Calculated properties

Crystal; Symmetry; System; Functional; Result
niobium(IV) sulfide; R-3m, #166; (0001)-plane biaxial strain: -1.2%; SCAN+rVV10; "density of states within about 0.2 eV of the Fermi level 0.564 states/eV per atom; mean Fermi velocity 4.609 10⁵ m/s"
SrBa2YTe4; P2/m; on the lattice of SrCa2YTe4; DFT-PBEsol; "density of states within about 0.2 eV of the Fermi level 0.253 states/eV per atom; shear modulus (Hill average) 28.90 GPa; Young's modulus (Hill average) 76.63 GPa; Poisson's ratio (Hill average) 0.326; longitudinal speed of sound in a polycrystal 4.177 km/s; transverse speed of sound in a polycrystal 2.123 km/s"
germanium carbide; P3m1, #156; in the unit cell of SiC; DFT-PBEsol; density of states within about 0.2 eV of the Fermi level 0.252 states/eV per atom
Au3Pd2La2; C2/m, #12; -; DFT-PBEsol; density of states within about 0.2 eV of the Fermi level 0.440 states/eV per atom